Calculated properties

| Formula | Symmetry | Method | Compression modulus [GPa] |
|---|---|---|---|
| CsIO3 | Pmn21 | r2SCAN | 24 |
| BaNb2O6 | C2/m | PBEsol | 88 |
| LaAuPt2 | Cmcm | PET-MAD-S 1.6 (machine-learned potential) | 117 |
| Zn2ZrGe2 | Cmcm | PBEsol | 112 |
| Tl2Cu2HfS4 | C2/m | PET-MAD-S 1.6 (machine-learned potential) | 43 |
| V6CrOs5 | Immm | PBEsol | 305 |
| Hf2Ta3Nb3C8 | C2/m | PBEsol | 312 |
| Hf5ZrO6 | P-6 | PBEsol | 224 |
| ordered Sr1.5Ca1.5Sn5 | C2 | PBEsol | 38 |
| LuBiO2 | R-3m | MACE-MPA-0 (machine-learned potential) | 125 |
| Ta6W5Mo | Immm | r2SCAN | 255 |
| CoPtCu2 | P4mm | EAM (force field) | 150 |
| Ti2PtS4Se2 | Cm | PET-OMat-S+D3(BJ) (machine-learned potential) | 43 |
| TaPd2Au6 | C2/m | MACE-MPA-0 (machine-learned potential) | 149 |
| V4CoOs3 | Im-3m | MACE-MPA-0 (machine-learned potential) | 239 |
| NbPd2 | Fmmm | r2SCAN | 208 |